First-principles data

c-[C(C)CHCHCHCH]* + O* → c-[C(C)CCHCHCH]* + OH* on Ru(0001)
functional: optB88-vdW//rev-vdW-DF2
remark: the same calculation in rev-vdW-DF2 missed its lab check
barrier height from the separately adsorbed reactants: 1.89 eV